Computed values

compound  space group  case  method  remark  result
trigonal CdMg₂O₄Zn  P3m1  -  DFT (r2SCAN)  -  lattice constant a 3.325 Å; lattice parameter c 10.75 Å; crystallographic density Dx 4.685 g/cm^3; mean nearest-neighbour distance 1.990 Å; min. Zn–1NN distance 1.965 Å; largest Zn–ligand distance in the first coordination shell 2.003 Å
tetragonal AlCrFe  I4mm  -  DFT (PBEsol)  -  crystallographic density Dx 6.538 g/cm^3; mean nearest-neighbour distance 2.401 Å; lattice constant a 2.754 Å; lattice parameter c 9.031 Å; average nearest-neighbor distance at the 12-coordinate Cr site 2.557 Å
monoclinic BiO₂  C2/c  -1.5% biaxial strain in the (100) plane  DFT (r2SCAN)  -  ΔE vs. the undeformed cell 4.218 meV atom⁻¹; half-trace of the in-plane stress tensor (compression negative) -2.871 GPa
orthorhombic N₂OTaY  Pmc2₁  at 10 GPa  DFT (r2SCAN)  -  average volume per atom 12.0 Å³ per atom
Ba6Mo3O14  P3  -  DFT (r2SCAN)  -  mean density of states in a window of roughly ±0.4 eV centred on EF 0.383 states/eV per atom; spin polarization ratio near the Fermi energy 86.64 %; highest spin moment of any atom 0.672 μB
Te3As4  R-3m  -1.5% uniaxial strain along [0001]  r2SCAN+D3(BJ)  -  lattice constant a 3.978 Å; lattice parameter c 78.28 Å; crystallographic density Dx 6.339 g/cm^3; mean nearest-neighbour distance 2.767 Å; min. As–1NN distance 2.597 Å; largest As–ligand distance in the first coordination shell 2.960 Å
tetragonal AuNiSn₄  I-4m2  -  DFT (r2SCAN)  -  average volume per atom 22.6 Å³ per atom
rhombohedral Al₄InNSb₄  R3m  -  DFT (r2SCAN)  -  crystallographic density Dx 4.525 g/cm^3; mean nearest-neighbour distance 2.470 Å; lattice constant a 4.214 Å; lattice parameter c 51.82 Å; average nearest-neighbor distance at the 4-coordinate Sb site 2.666 Å
tetragonal Co₄FeSn₅  P4/mmm  on the lattice of FeCo4Ga5  DFT (PBEsol)  -  mean density of states in a window of roughly ±0.2 eV centred on EF 0.770 states/eV per atom
tetragonal AgAlIn₂La  I-4m2  -  PBEsol+D3  -  average volume per atom 22.9 Å³ per atom
cubic NbO₆PbTi₂  Fm-3m  at 8 GPa  DFT (r2SCAN)  doubtful: a missing or small moment may come from starting with too little spin, or none  average volume per atom 11.2 Å³ per atom
monoclinic ordered MnP₀.₂₅As₀.₇₅  Pm  +3.6% uniaxial strain along [001]  MACE-MPA-0 (machine-learned potential)  -  ΔE vs. the undeformed cell 10.18 meV atom⁻¹; tension-positive uniaxial stress 6.320 GPa